Simulation summary

Crystal, Method, Remark, Segregation energy from the energetically most favorable site in bulk silver (negative if exothermic) [eV]
H diffusion along the Σ5 (210)[001] symmetric tilt grain boundary in fcc Ag, DFT (PBEsol), the same calculation in r2SCAN missed its lab check, -0.16